First-principles data

Crystal; System; Functional; Remark; Result
amorphous Ga₂O₃; "Ga atom (bonded to 5 O; 3.78 Å from the defect) at an O vacancy holding two H (charge 0; as two H on metals; the missing O was bonded to 3 Ga; nearest metals Ga at 1.8 Å, Ga at 1.9 Å, Ga at 2.0 Å, Ga at 2.8 Å and Ga at 3.2 Å)"; HSE06 on r2SCAN geometries; "such values missed their lab check; a learned potential made the glass"; ⁷¹Ga QCC (C_Q) -16.1 MHz
low-density non-crystalline InGaZnO₄ (mass density 5.24 g/cm³); "Ga atom (bonded to 5 O; 3.66 Å from the defect) at an O vacancy holding one H (charge -1; as H on metal; the missing O was bonded to 2 In and 1 Zn; nearest metals In at 1.5 Å, In at 1.8 Å, Zn at 2.1 Å, Ga at 3.3 Å and Zn at 3.5 Å)"; LAK on r2SCAN geometries; "such values missed their lab check; a learned potential made the glass; it may ionize in a larger cell; metals trap two of the electrons, and in HSE06 such forms are almost never as stable as charge +1"; ⁷¹Ga QCC (C_Q) 14.0 MHz
non-crystalline In–Ga–Zn oxide with [In]:[Ga]:[Zn] = 1:4:1; "Ga atom (bonded to 5 O; 3.85 Å from the defect) at an O vacancy holding two H (charge 0; as two H on metals; the missing O was bonded to 3 Ga and 1 Zn; nearest metals Ga at 1.7 Å, Ga at 2.0 Å, Ga at 2.4 Å, Zn at 2.7 Å and Ga at 3.5 Å)"; HSE06 on r2SCAN geometries; "such values missed their lab check; a learned potential made the glass"; ⁷¹Ga QCC (C_Q) 12.1 MHz
non-crystalline In–Ga–Zn oxide with [In]:[Ga]:[Zn] = 2:3:1; Ga atom (bonded to 4 O at 1.83 to 1.93 Å), quenched sample no. 3, free of defects; HSE06 on r2SCAN geometries; "such values missed their lab check; a learned potential made the glass; the sign means little, as η is near 1"; ⁷¹Ga QCC (C_Q) 18.0 MHz
amorphous In-Ga-Zn oxide (In:Ga:Zn = 1:3:6); "Ga atom (bonded to 4 O; 3.96 Å from the defect) at an O vacancy holding one H (charge +1; as H on metal; the missing O was bonded to 4 Zn; nearest metals Zn at 2.0 Å, Zn at 2.0 Å, Zn at 2.9 Å, Zn at 2.9 Å and Zn at 3.3 Å)"; HSE06 on r2SCAN geometries; "such values missed their lab check; a learned potential made the glass; the sign means little, as η is near 1"; ⁷¹Ga QCC (C_Q) 10.2 MHz
amorphous Ga-Zn oxide (Ga:Zn = 2:1); "Ga atom (bonded to 4 O; 3.94 Å from the defect) at interstitial H (charge +1; as a hydroxyl; nearest metals Ga at 2.3 Å, Zn at 2.5 Å, Zn at 2.5 Å, Ga at 2.9 Å and Ga at 3.1 Å)"; LAK on r2SCAN geometries; "such values missed their lab check; a learned potential made the glass"; ⁷¹Ga QCC (C_Q) 11.0 MHz
indium gallium oxide (amorphous, 1 In per 5 Ga); "Ga atom (bonded to 4 O; 3.88 Å from the defect) at interstitial H (charge -1; as H on metal; nearest metals Ga at 1.5 Å, Ga at 2.7 Å, Ga at 2.9 Å, In at 3.2 Å and Ga at 3.3 Å)"; LAK on r2SCAN geometries; "such values missed their lab check; a learned potential made the glass; usually not the lowest form at this charge; includes a lasting rearrangement of the glass"; ⁷¹Ga QCC (C_Q) 17.5 MHz
gallium zinc oxide (amorphous, 1 Ga per 5 Zn); "Ga atom (bonded to 4 O; 2.45 Å from the defect) at interstitial H (charge -1; as a hydroxyl; nearest metals Zn at 2.4 Å, Ga at 2.4 Å, Zn at 2.5 Å, Zn at 2.7 Å and Zn at 2.7 Å)"; HSE06 on r2SCAN geometries; "such values missed their lab check; a learned potential made the glass; metals trap two of the electrons, and in HSE06 such forms are almost never as stable as charge +1; includes a lasting rearrangement of the glass"; ⁷¹Ga QCC (C_Q) -21.0 MHz
gallium zinc oxide (amorphous, 1 Ga per 1 Zn); "Ga atom (neighbours O at 1.81, 1.87 and 1.87 Å; H at 1.59 Å; nearest metal Zn at 2.93 Å; 1.59 Å from the defect) at an O vacancy holding one H (charge -1; as H on metal; the missing O was bonded to 2 Ga and 1 Zn; nearest metals Ga at 1.8 Å, Ga at 1.8 Å, Zn at 2.4 Å, Zn at 3.0 Å and Zn at 3.3 Å)"; r2SCAN; "such values missed their lab check; a learned potential made the glass; metals trap two of the electrons"; "⁷¹Ga QCC (C_Q) -16.2 MHz; EFG asymmetry parameter η 0.35"
amorphous In-Ga oxide (In:Ga = 1:2); "Ga atom (bonded to 5 O; 2.47 Å from the defect) at interstitial H (charge +1; as a hydroxyl; nearest metals Ga at 2.3 Å, Ga at 2.5 Å, Ga at 2.6 Å, In at 2.8 Å and In at 2.9 Å)"; r2SCAN; "such values missed their lab check; a learned potential made the glass"; "⁷¹Ga QCC (C_Q) -15.5 MHz; EFG asymmetry parameter η 0.70"
indium gallium oxide (amorphous, 1 In per 1 Ga); "Ga atom (bonded to 5 O; 3.86 Å from the defect) at interstitial H (charge -1; as H on metal; nearest metals In at 1.8 Å, In at 2.1 Å, Ga at 2.7 Å, In at 3.2 Å and Ga at 3.4 Å)"; r2SCAN; "such values missed their lab check; a learned potential made the glass; usually not the lowest form at this charge; includes a lasting rearrangement of the glass"; "⁷¹Ga QCC (C_Q) 19.0 MHz; EFG asymmetry parameter η 0.35"
non-crystalline In–Ga–Zn oxide with [In]:[Ga]:[Zn] = 1:2:1; Ga atom (bonded to 4 O at 1.80 to 1.92 Å) (the higher in coupling of 2 such), quenched sample no. 5, free of defects; r2SCAN; "such values missed their lab check; a learned potential made the glass"; "⁷¹Ga QCC (C_Q) 22.5 MHz; EFG asymmetry parameter η 0.81"
gallium zinc oxide (amorphous, 1 Ga per 2 Zn); Ga atom (bonded to 4 O at 1.83 to 1.87 Å), quenched sample no. 6, free of defects; HSE06 on r2SCAN geometries; "such values missed their lab check; a learned potential made the glass"; ⁷¹Ga QCC (C_Q) 15.4 MHz
amorphous In-Ga-Zn oxide (In:Ga:Zn = 3:1:1); "Ga atom (with a share of the trapped electrons; neighbours O at 1.82, 1.87 and 1.94 Å; nearest metal In at 2.59 Å; 2.11 Å from the defect) at an O vacancy holding one H (charge -1; as H on metal; the missing O was bonded to 2 In, 1 Ga and 1 Zn; nearest metals Zn at 2.0 Å, Ga at 2.1 Å, In at 2.3 Å, In at 2.5 Å and In at 3.2 Å)"; r2SCAN; "such values missed their lab check; a learned potential made the glass; it may ionize in a larger cell; metals trap two of the electrons, and in HSE06 such forms are almost never as stable as charge +1"; "⁷¹Ga QCC (C_Q) 26.4 MHz; EFG asymmetry parameter η 0.18"
gallium zinc oxide (amorphous, 5 Ga per 1 Zn); "Ga atom (bonded to 5 O; 3.99 Å from the defect) at an O vacancy holding two H (charge 0; as two H on metals; the missing O was bonded to 2 Ga and 1 Zn; nearest metals Ga at 1.7 Å, Ga at 1.9 Å, Zn at 2.0 Å, Ga at 3.0 Å and Ga at 3.2 Å)"; HSE06 on r2SCAN geometries; "such values missed their lab check; a learned potential made the glass; the sign means little, as η is near 1"; ⁷¹Ga QCC (C_Q) -16.6 MHz
amorphous In-Ga-Zn oxide (In:Ga:Zn = 5:1:6); "Ga atom (bonded to 4 O; 3.74 Å from the defect) at an O vacancy holding one H (charge +1; as H on metal; the missing O was bonded to 4 Zn; nearest metals Zn at 1.9 Å, Zn at 1.9 Å, Zn at 1.9 Å, Zn at 2.2 Å and Ga at 3.4 Å)"; HSE06 on r2SCAN geometries; "such values missed their lab check; a learned potential made the glass"; ⁷¹Ga QCC (C_Q) -10.2 MHz
indium gallium oxide (amorphous, 2 In per 1 Ga); "Ga atom (neighbours O at 1.84, 1.86, 1.96 and 2.03 Å; H at 1.75 Å; nearest metal In at 2.97 Å; 1.75 Å from the defect) at an O vacancy holding one H (charge +1; as H on metal; the missing O was bonded to 2 In and 2 Ga; nearest metals Ga at 2.0 Å, In at 2.0 Å, In at 2.2 Å, Ga at 2.5 Å and Ga at 3.7 Å)"; HSE06 on r2SCAN geometries; "such values missed their lab check; a learned potential made the glass"; "⁷¹Ga QCC (C_Q) -10.4 MHz; EFG asymmetry parameter η 0.35"
non-crystalline In–Ga–Zn oxide with [In]:[Ga]:[Zn] = 3:2:1; "Ga atom (bonded to 5 O; 2.94 Å from the defect) at interstitial H (charge -1; as H on metal; nearest metals In at 1.9 Å, In at 2.2 Å, In at 2.7 Å, In at 2.8 Å and Ga at 2.9 Å)"; r2SCAN; "such values missed their lab check; a learned potential made the glass; usually not the lowest form at this charge"; "⁷¹Ga QCC (C_Q) 14.6 MHz; EFG asymmetry parameter η 0.36"
non-crystalline In–Ga–Zn oxide with [In]:[Ga]:[Zn] = 1:3:2; "Ga atom (bonded to 5 O; 3.22 Å from the defect) at an O vacancy (charge 0; the missing O was bonded to 1 Ga and 3 Zn; nearest metals Zn at 1.2 Å, Ga at 1.4 Å, Zn at 3.0 Å, Zn at 3.2 Å and Ga at 3.2 Å)"; HSE06 on r2SCAN geometries; "such values missed their lab check; a learned potential made the glass; includes a lasting rearrangement of the glass"; ⁷¹Ga QCC (C_Q) -16.5 MHz
non-crystalline In–Ga–Zn oxide with [In]:[Ga]:[Zn] = 2:1:3; "Ga atom (bonded to 4 O; 3.19 Å from the defect) at interstitial H (charge -1; as a hydroxyl; nearest metals Zn at 2.1 Å, Zn at 2.3 Å, Zn at 2.4 Å, In at 2.5 Å and In at 2.7 Å)"; LAK on r2SCAN geometries; "such values missed their lab check; a learned potential made the glass; the structure isn't a minimum in HSE06; metals trap two of the electrons, and in HSE06 such forms are almost never as stable as charge +1; includes a lasting rearrangement of the glass"; ⁷¹Ga QCC (C_Q) 13.4 MHz